Calculated properties

A C atom (in C2H6Al; bonded to 3 H and Al) of reacted AlMe3 (split into C2H6Al (on Hf and O) and CH3 (on Hf)) on pristine monoclinic HfO2(001) (coverage 0.95 per nm²) was studied in r2SCAN on r2SCAN+rVV10 geometries (remark: the surface is metastable, as it has a lower form; other products may be lower), where its Bader charge of C (ground state) equals -0.71 e, its Bader charge of C (with the core hole, counting its charge) equals -1.38 e and its adsorbate's gain of Bader electrons with the core hole (which overstates the charge transfer) equals 0.17.
A C atom (in C2H5S; bonded to 2 H, C and S) of reacted EtSH (split into C2H5S (on Si) and H (on O)) on dried amorphous SiO2 surface with strained, exposed Si and a free OH density of 1.4 nm⁻² (coverage 0.69 per nm²) was studied in r2SCAN on r2SCAN+rVV10 geometries (remark: one small patch, and a learned potential made the glass; the surface is metastable, as it has a lower form; other products may be lower), where its Bader charge of C (ground state) equals -0.03 e, its Bader charge of C (with the core hole, counting its charge) equals -1.04 e and its adsorbate's gain of Bader electrons with the core hole (which overstates the charge transfer) equals 0.15.
Within r2SCAN on r2SCAN+rVV10 geometries, a C atom (in a molecule with no bond to the surface; bonded to 2 C and S) of intact adsorbed PhSH on amorphous Al2O3 with a surface OH density of 7.2 nm⁻² (coverage 0.90 per nm²) (remark: one small patch, and a learned potential made the glass; the surface is metastable, as it has a lower form) is found to have a Bader charge of C (ground state) of -0.16 e, a Bader charge of C (with the core hole, counting its charge) of -1.25 e and an adsorbate's gain of Bader electrons with the core hole (which overstates the charge transfer) of 0.10.
A C atom (bonded to 3 H and N; one of 8 alike) of intact adsorbed Ti(NMe2)4 on p(2×2) asymmetric-dimer reconstruction of clean Si(100) (coverage 0.85 per nm²) was studied in r2SCAN on r2SCAN+rVV10 geometries (remark: partly dissociated, with a bond stretched by over 18%), where its Bader charge of C (ground state) equals 0.31 e, its Bader charge of C (with the core hole, counting its charge) equals -0.80 e, its adsorbate's gain of Bader electrons with the core hole (which overstates the charge transfer) equals 0.18 and its range of the initial-state C 1s shifts over the like atoms (highest less lowest) equals 0.32 eV.
Within r2SCAN on r2SCAN+rVV10 geometries, a C atom (bonded to 3 H and C; 4.5 Å above the adsorbate-free surface's top heavy atom) of intact adsorbed acetylacetone (enol) on (2×2)-O_hcp/Ru(0001) at θ_O = 0.25 (coverage 0.99 per nm²) is found to have a Bader charge of C (ground state) of -0.03 e.
A C atom (in C2H6Ga; bonded to 3 H and Ga; C-Ga 1.97 Å) of reacted GaMe3 (split into C2H6Ga (on O) and CH3 (on Ga)) on bare a-InGaZnO4 (coverage 0.86 per nm²) was studied in r2SCAN on r2SCAN+rVV10 geometries (remark: one small patch, and a learned potential made the glass; other products may be lower), where its Bader charge of C (ground state) equals -0.48 e, its Bader charge of C (with the core hole, counting its charge) equals -1.23 e and its adsorbate's gain of Bader electrons with the core hole (which overstates the charge transfer) equals 0.17.
A C atom (in C5H15N2Si; bonded to 3 H and Si) of reacted SiMe2(NMe2)2 (split into C5H15N2Si (on Mo) and CH3 (on Mo)) on bare Mo(110) (coverage 0.89 per nm²) was studied in r2SCAN on r2SCAN+rVV10 geometries (remark: other products may be lower), where its Bader charge of C (ground state) equals -0.66 e, its Bader charge of C (with the core hole, counting its charge) equals -1.39 e and its adsorbate's gain of Bader electrons with the core hole (which overstates the charge transfer) equals 0.58.
A C atom (in C2H5; bonded to 2 H and C, and to 2 Rh of the surface; one of 2 alike) of reacted GaEt3 (split into C2H5Ga (on Rh) and 2 × C2H5 (on Rh)) on pristine Rh(111) (coverage 1.01 per nm²) was studied in r2SCAN on r2SCAN+rVV10 geometries (remark: other products may be lower), where its Bader charge of C (ground state) equals -0.21 e, its Bader charge of C (with the core hole, counting its charge) equals -1.04 e, its adsorbate's gain of Bader electrons with the core hole (which overstates the charge transfer) equals 0.81 and its range of the initial-state C 1s shifts over the like atoms (highest less lowest) equals 0.13 eV.
Within r2SCAN on r2SCAN+rVV10 geometries, a C atom (in C6H18HfN3; bonded to 3 H and N; one of 6 alike) of the adsorbed product of the step N-H* + Hf(NMe2)4 → N-Hf(NMe2)3* + HNMe2 on amorphous Si3N4 bearing 4.3 NH2 groups and 4.3 NH groups per square nanometer (coverage 0.86 per nm²) (remark: one small patch, and a learned potential made the glass; the surface is metastable, as it has a lower form; the product may have lower forms) is found to have a Bader charge of C (ground state) of 0.40 e, a Bader charge of C (with the core hole, counting its charge) of -0.76 e, an adsorbate's gain of Bader electrons with the core hole (which overstates the charge transfer) of 0.15 and a range of the initial-state C 1s shifts over the like atoms (highest less lowest) of 0.35 eV.
A C atom (bonded to 3 H, and to Si of the surface) of intact adsorbed CH3 on CoSi2(111) (bare, Si-Co-Si termination) (coverage 0.91 per nm²) was studied in r2SCAN on r2SCAN+rVV10 geometries, where its Bader charge of C (ground state) equals -0.72 e, its Bader charge of C (with the core hole, counting its charge) equals -1.40 e and its adsorbate's gain of Bader electrons with the core hole (which overstates the charge transfer) equals 0.38.
A C atom (in C2H5; bonded to 2 H and C, and to Ir of the surface) of reacted ZnEt2 (split into C2H5Zn (on Ir) and C2H5 (on Ir)) on pristine Ir(111) (coverage 0.98 per nm²) was studied in r2SCAN on r2SCAN+rVV10 geometries (remark: other products may be lower), where its Bader charge of C (ground state) equals -0.12 e, its Bader charge of C (with the core hole, counting its charge) equals -1.05 e and its adsorbate's gain of Bader electrons with the core hole (which overstates the charge transfer) equals 0.75.
Within r2SCAN on r2SCAN+rVV10 geometries, a C atom (in CO; bonded to O, and to Ni of the surface) of reacted Cr(CO)6 (split into C5CrO5 (on Ni and Si) and CO (on Ni)) on clean NiSi(010) (Pnma setting, b the shortest axis) (coverage 0.89 per nm²) (remark: the thin slab distorts; the surface is metastable, as it has a lower form; other products may be lower) is found to have a Bader charge of C (ground state) of 0.97 e, a Bader charge of C (with the core hole, counting its charge) of 0.32 e and an adsorbate's gain of Bader electrons with the core hole (which overstates the charge transfer) of 1.08.
Diffusion of interstitial carbon in cubic zirconium nitride (ZrN) (space group #225) (at rest C takes a site of N and pushes that atom out, at the highest saddle for diffusion in three dimensions, C next to 4 N and 4 Zr) was studied in r2SCAN, where its Bader charge of C equals -1.14 e and its Bader volume of C equals 8.6 Å³.
A C atom (in C2H3O2; bonded to 2 O and C) of reacted acetic acid (split into C2H3O2 (on Zr) and H (on O)) on OH-terminated m-ZrO2(-111) (4.5 bridging OH nm⁻²) (coverage 0.75 per nm²) was studied in r2SCAN on r2SCAN+rVV10 geometries (remark: other products may be lower; less sure, as electrons probably drifted into a level that the hole pulls down), where its Bader charge of C (with the core hole, counting its charge) equals 0.47 e and its adsorbate's gain of Bader electrons with the core hole (which overstates the charge transfer) equals 0.24.
A C atom (in C5H5; bonded to H and 2 C, and to Co of the surface; one of 5 alike) of reacted MgCp2 (split into C5H5Mg (on Co) and C5H5 (on Co)) on pristine Co(0001) (coverage 1.19 per nm²) was studied in r2SCAN on r2SCAN+rVV10 geometries (remark: other products may be lower), where its Bader charge of C (ground state) equals -0.15 e, its Bader charge of C (with the core hole, counting its charge) equals -1.21 e, its adsorbate's gain of Bader electrons with the core hole (which overstates the charge transfer) equals 0.82 and its range of the initial-state C 1s shifts over the like atoms (highest less lowest) equals 0.39 eV.